{"formula": "a shorted capacitor of polar (Pca21) Hf0.5Zr0.5O2 (001) on Ti-ended TiN(111) and under RuAl(110)", "case": "8 cation planes thick, ordered alloy, rock-salt TiN and CsCl-type RuAl strained to fit the film, abrupt single-domain model, polarization counted from cubic fluorite", "xc": "PBEsol on r2SCAN+rVV10 geometries", "remark": "not checked against measurements", "up-minus-down polarization difference in n-type SBH, averaged over both electrodes [eV]": 0.43, "Eup − E_down per unit area [J m⁻²]": -0.71}
{"formula": "short-circuited TiN(111)/wz-Al₀.₆₇Sc₀.₃₃N(0001)/TiN(111) heterostructure with each electrode terminated by its Ti plane", "case": "8 cation planes thick, ordered alloy with zigzag chains of the rarer cation, rock-salt TiN strained to fit the film, abrupt single-domain model, with Pt in place of the metal of the electrode's first plane at its top interface", "xc": "RPBE on r2SCAN+rVV10 geometries", "remark": "not checked against measurements; the electrode is strained by up to 5.6%; an electrode reconstructed", "up-minus-down polarization difference in n-type SBH, averaged over both electrodes [eV]": -0.18, "Eup − E_down per unit area [J m⁻²]": -2.04}
{"formula": "a shorted capacitor of polar (Pca21) Hf0.5Zr0.5O2 (111) between Rh(111) electrodes", "case": "6 cation planes thick, ordered alloy, fcc Rh strained to fit the film, abrupt single-domain model, polarization counted from cubic fluorite, with 1 O removed for each outermost cation at its top interface", "xc": "PBEsol on r2SCAN+rVV10 geometries", "remark": "not checked against measurements", "up-minus-down polarization difference in n-type SBH, averaged over both electrodes [eV]": -0.21, "Eup − E_down per unit area [J m⁻²]": 0.39}
{"formula": "short-circuited Mo(110)/HfO₂(001)/Mo(110) capacitor with a polar Pca2_1 film", "case": "8 cation planes thick, bcc Mo strained to fit the film, abrupt single-domain model, polarization counted from cubic fluorite, with 1/2 O added for each outermost cation at its top interface", "xc": "TASK on r2SCAN+rVV10 geometries", "remark": "not checked against measurements", "up-minus-down polarization difference in n-type SBH, averaged over both electrodes [eV]": -0.37}
{"formula": "a shorted capacitor of wurtzite Al0.67Sc0.33N (0001) on Mo(110) and under Al(111)", "case": "8 cation planes thick, ordered alloy with zigzag chains of the rarer cation, bcc Mo and fcc Al strained to fit the film, abrupt single-domain model", "xc": "r2SCAN+rVV10", "remark": "not checked against measurements; an electrode reconstructed", "up-minus-down polarization difference in n-type SBH, averaged over both electrodes [eV]": -0.17, "Eup − E_down per unit area [J m⁻²]": 0.20, "bias VTE on the top electrode for degenerate ±P states (linear approximation) [V]": -0.09}
{"formula": "RhAl(001)/PbZr₀.₅Ti₀.₅O₃(001)/RhAl(001) capacitor (P4mm film, Rh-terminated electrodes) under short-circuit boundary conditions", "case": "16 cation planes thick, ending in (Zr,Ti)O2 below and PbO above, ordered alloy, CsCl-type RhAl strained to fit the film, abrupt single-domain model", "xc": "PBEsol on r2SCAN+rVV10 geometries", "remark": "not checked against measurements; the electrode is strained by up to 5.2%; a band edge is near the Fermi level in r2SCAN+rVV10, so carriers may spill into the film", "up-minus-down polarization difference in n-type SBH, averaged over both electrodes [eV]": 0.43}
{"formula": "Mo(110)/w-Al₀.₆₇Sc₀.₃₃N(0001)/Mo(110) capacitor in short circuit", "case": "8 cation planes thick, ordered alloy with zigzag chains of the rarer cation, bcc Mo strained to fit the film, single domain, with Ga in place of all the outermost cations at its top interface", "xc": "PBEsol on r2SCAN+rVV10 geometries", "remark": "not checked against measurements; an interface reacted", "up-minus-down polarization difference in n-type SBH, averaged over both electrodes [eV]": 0.37, "Eup − E_down per unit area [J m⁻²]": -0.66}
{"formula": "a shorted capacitor of polar (Pca21) ZrO2 (001) between Mo(110) electrodes", "case": "8 cation planes thick, bcc Mo strained to fit the film, abrupt single-domain model, polarization counted from cubic fluorite, with 1 O removed for each outermost cation at its top interface", "xc": "PBEsol on r2SCAN+rVV10 geometries", "remark": "not checked against measurements", "up-minus-down polarization difference in n-type SBH, averaged over both electrodes [eV]": -0.37}
{"formula": "a shorted capacitor of polar (Pca21) Hf0.5Zr0.5O2 (001) between Mo(110) electrodes", "case": "8 cation planes thick, ordered alloy, bcc Mo strained to fit the film, abrupt single-domain model, polarization counted from cubic fluorite, with Zn in place of all the outermost cations and 1 O removed for each outermost cation at its top interface", "xc": "LDA on r2SCAN+rVV10 geometries", "remark": "not checked against measurements", "up-minus-down polarization difference in n-type SBH, averaged over both electrodes [eV]": -0.20, "Eup − E_down per unit area [J m⁻²]": -0.70}
{"formula": "ferroelectric orthorhombic (Pca2_1) Hf₀.₅Zr₀.₅O₂(111) sandwiched between short-circuited Pt(111) electrodes", "case": "6 cation planes thick, ordered alloy, fcc Pt strained to fit the film, abrupt single-domain model, polarization counted from cubic fluorite, with W in place of all the outermost cations and 1 O added for each outermost cation at its top interface", "xc": "PBEsol on r2SCAN+rVV10 geometries", "remark": "not checked against measurements; an electrode reconstructed; sensitive to spin", "up-minus-down polarization difference in n-type SBH, averaged over both electrodes [eV]": -0.18}
{"formula": "a shorted capacitor of polar (Pca21) ZrO2 (111) between Ru(0001) electrodes", "case": "6 cation planes thick, hcp Ru strained to fit the film, abrupt single-domain model, polarization counted from cubic fluorite, with 1/2 H added for each outermost cation at its top interface", "xc": "RPBE on r2SCAN+rVV10 geometries", "remark": "not checked against measurements", "up-minus-down polarization difference in n-type SBH, averaged over both electrodes [eV]": -0.10, "Eup − E_down per unit area [J m⁻²]": -0.16}
{"formula": "a shorted capacitor of polar (Pca21) Hf0.5Zr0.5O2 (111) between Ir(111) electrodes", "case": "6 cation planes thick, ordered alloy, fcc Ir strained to fit the film, abrupt single-domain model, polarization counted from cubic fluorite, with 1/2 N added for each outermost cation at its top interface", "xc": "PBEsol on r2SCAN+rVV10 geometries", "remark": "not checked against measurements", "up-minus-down polarization difference in n-type SBH, averaged over both electrodes [eV]": -0.32, "Eup − E_down per unit area [J m⁻²]": -0.12}
{"formula": "polar Pca2_1 ZrO₂(001) slab between the Ti faces of two TiN(111) electrodes shorted together", "case": "8 cation planes thick, rock-salt TiN strained to fit the film, abrupt single-domain model, polarization counted from cubic fluorite, with 1/2 O removed and 1/2 F added for each outermost cation at its top interface", "xc": "PBEsol on r2SCAN+rVV10 geometries", "remark": "not checked against measurements; a band edge is near the Fermi level in r2SCAN+rVV10, so carriers may spill into the film; electrons in the film probably pin an interface's barrier", "up-minus-down polarization difference in n-type SBH, averaged over both electrodes [eV]": 0.22}
{"formula": "polar Pca2_1 Hf₀.₅Zr₀.₅O₂(001) slab between the O faces of two RuO₂(100) electrodes shorted together", "case": "8 cation planes thick, ordered alloy, rutile RuO2 strained to fit the film, abrupt single-domain model, polarization counted from cubic fluorite, with 1 O removed for each outermost cation at its top interface", "xc": "r2SCAN+rVV10", "remark": "not checked against measurements; an electrode reconstructed; sensitive to spin", "up-minus-down polarization difference in n-type SBH, averaged over both electrodes [eV]": 0.93}
{"formula": "a shorted capacitor of polar (Pca21) Hf0.5Zr0.5O2 (001) between RuAl(110) electrodes", "case": "8 cation planes thick, ordered alloy, CsCl-type RuAl strained to fit the film, abrupt single-domain model, polarization counted from cubic fluorite, with 1/2 O removed for each outermost cation at its top interface", "xc": "LDA on r2SCAN+rVV10 geometries", "remark": "not checked against measurements", "up-minus-down polarization difference in n-type SBH, averaged over both electrodes [eV]": 0.05, "Eup − E_down per unit area [J m⁻²]": 0.11}